When Ca on La's site next to Hf on Al's site in rhombohedral LaAlO3 (space group R-3c) (charge 0, atom: Hf with 6 O at 2.00 to 2.04 Å, part of the defect) is calculated with PBEsol ΔSCF on r2SCAN geometries (remark: such values missed their lab check, which had only other elements; the frozen core may make Hf's shifts 10 to 20% too large), the core-level Hf 4f binding-energy shift (relative to Hf on Al's site at charge +1) is -0.14 eV.

When a Hf atom (bonded to 6 O at 2.02 to 2.34 Å; 2.1 Å from the defect's centre; 6.3 Å into the orthorhombic Hf0.5Zr0.5O2 from the interface) at an O vacancy (charge -2; 5.9 Å into the orthorhombic Hf0.5Zr0.5O2 from the interface) in a stack of o-phase Hf0.5Zr0.5O2(100) on an amorphous SiO2 layer is calculated with HSE06 ΔSCF (remark: atoms' shifts narrowly missed their lab check; one small model of the interface; the alloy is an ordered stand-in; the frozen core made Hf's shifts 21% too large in test molecules), the core-level Hf 4f binding-energy shift (relative to the mean line inside the orthorhombic Hf0.5Zr0.5O2 without the defect) is -1.12 eV.

We ran PBEsol ΔSCF on HSE06 geometries on a Hf atom (bonded to 6 O at 2.08 to 2.34 Å; 2.1 Å from the defect's centre; 1.1 Å into the orthorhombic Hf0.5Zr0.5O2 from the interface) at an O vacancy (charge -1; spin moment 1 μB; at the interface) in a stack of o-phase Hf0.5Zr0.5O2(100) on an amorphous Al2O3 layer (remark: atoms' shifts narrowly missed their lab check; one small model of the interface; the alloy is an ordered stand-in; the mean of any spin-split line; includes a move of the unpaired electrons, which photoemission may not show; the frozen core made Hf's shifts 21% too large in test molecules) and found that its core-level Hf 4f binding-energy shift (relative to the same atom without the defect) is -1.18 eV.

We ran PBEsol ΔSCF on HSE06 geometries on a Hf atom (bonded to 6 O at 1.95 to 2.33 Å; 2.2 Å from the defect's centre; 1.1 Å into the monoclinic HfO2 from the interface) at an O vacancy (charge +1; spin moment 1 μB; 0.8 Å into the monoclinic HfO2 from the interface) in a stack of monoclinic HfO2(001) on amorphous SiO2 (remark: atoms' shifts narrowly missed their lab check; one small model of the interface; the mean of any spin-split line; includes a move of the unpaired electrons, which photoemission may not show; the frozen core made Hf's shifts 21% too large in test molecules) and found that its core-level Hf 4f binding-energy shift (relative to the same atom without the defect) is 0.20 eV.

When a vacant O site neighboring a Sc-for-Hf substitution in hafnium zirconium oxide HfZrO4 (space group Pc, No. 7) (polar orthorhombic phase, Hf and Zr in alternate (001) planes, charge -1, on the O site with 2 Hf at 2.13 to 2.25 Å and 2 Zr at 2.13 to 2.26 Å, atom: Hf with 6 O at 2.05 to 2.19 Å, 2.1 Å from the defect) is calculated with PBEsol ΔSCF on r2SCAN geometries (remark: such values missed their lab check, which had only other elements; the frozen core may make Hf's shifts 10 to 20% too large), the core-level Hf 4f binding-energy shift (relative to the perfect crystal) is -0.85 eV.

We ran r2SCAN ΔSCF on a Ta-for-Hf substitution neighboring a S-for-O substitution in monoclinic HfO2 (space group P21/c, No. 14) (charge +1, on the O site with 3 Hf at 2.04 to 2.14 Å, atom: Hf with 6 O at 2.03 to 2.25 Å and 1 S at 2.55 Å, 2.6 Å from the defect) (remark: such values missed their lab check, which had only other elements; the frozen core may make Hf's shifts 10 to 20% too large) and found that its core-level Hf 4f binding-energy shift (relative to the perfect crystal) is 0.14 eV, its initial-state part of the Hf 4f shift (relative to the perfect crystal) is 0.29 eV and its final-state (screening) part of the Hf 4f shift (relative to the perfect crystal) is -0.15 eV.

When a Hf atom (bonded to 6 O at 1.98 to 2.22 Å; 2.0 Å from the defect's centre; at the interface) at an O vacancy with added 2 H (charge +4; 1.0 Å into the amorphous HfO2 from the interface) in a stack of a-HfO2/a-InGa3Zn2O8 stack is calculated with PBEsol ΔSCF on HSE06 geometries (remark: atoms' shifts narrowly missed their lab check; one small model of the interface; includes a wider rearrangement of the stack; the passivant doesn't stay bonded at the defect; the frozen core made Hf's shifts 21% too large in test molecules), the core-level Hf 4f binding-energy shift (relative to the mean line inside the amorphous HfO2 without the defect) is 0.42 eV, the initial-state part of the Hf 4f shift (relative to the mean line inside the amorphous HfO2 without the defect) is 0.31 eV and the final-state (screening) part of the Hf 4f shift (relative to the mean line inside the amorphous HfO2 without the defect) is 0.11 eV.

When a Hf atom (bonded to 7 O at 2.06 to 2.23 Å; bonded to the added O; 2.3 Å into the amorphous HfO2 from the interface) at a Si dangling bond (backed by three Si) with added O (charge -1; 0.1 Å into the amorphous HfO2 from the interface) in a stack of HfO2 on Si(001) is calculated with r2SCAN ΔSCF on HSE06 geometries (remark: atoms' shifts narrowly missed their lab check; one small model of the interface; the frozen core made Hf's shifts 21% too large in test molecules), the core-level Hf 4f binding-energy shift (relative to the mean line inside the amorphous HfO2 without the defect) is -0.42 eV.

We ran r2SCAN ΔSCF on a Hf-for-Ga substitution neighboring a Ca-for-Ga substitution in beta-Ga2O3 (space group C2/m, No. 12) (charge 0, on the Ga site with 6 O at 1.94 to 2.07 Å, atom: Hf with 6 O at 1.96 to 2.16 Å, part of the defect) (remark: such values missed their lab check, which had only other elements; the frozen core may make Hf's shifts 10 to 20% too large) and found that its core-level Hf 4f binding-energy shift (relative to Hf on Ga's site at charge +1) is -0.62 eV, its initial-state part of the Hf 4f shift (relative to Hf on Ga's site at charge +1) is -0.63 eV and its final-state (screening) part of the Hf 4f shift (relative to Hf on Ga's site at charge +1) is 0.01 eV.

When a Hf atom (bonded to 6 O at 2.00 to 2.33 Å; 2.2 Å from the defect's centre; at the interface) at an O vacancy (charge +2; 0.1 Å into the amorphous HfO2 from the interface) in a stack of a-HfO2/a-In3GaZn2O8 stack is calculated with PBEsol ΔSCF on HSE06 geometries (remark: atoms' shifts narrowly missed their lab check; one small model of the interface; includes a wider rearrangement of the stack; atoms move off their sites; the frozen core made Hf's shifts 21% too large in test molecules), the core-level Hf 4f binding-energy shift (relative to the same atom without the defect) is 0.39 eV, the initial-state part of the Hf 4f shift (relative to the same atom without the defect) is 0.35 eV and the final-state (screening) part of the Hf 4f shift (relative to the same atom without the defect) is 0.04 eV.

We ran r2SCAN ΔSCF on HSE06 geometries on a Hf atom (bonded to 5 O at 1.89 to 2.17 Å; 3.2 Å from the defect's centre; 2.2 Å into the amorphous HfO2 from the interface) at an O vacancy with 2 La in place of 2 Hf beside it (charge +2; 1.5 Å into the amorphous HfO2 from the interface) in a stack of amorphous HfO2 on amorphous In2O3 (remark: atoms' shifts narrowly missed their lab check; one small model of the interface; includes a wider rearrangement of the stack; the frozen core made Hf's shifts 21% too large in test molecules) and found that its core-level Hf 4f binding-energy shift (relative to the mean line inside the amorphous HfO2 without the defect) is -0.01 eV.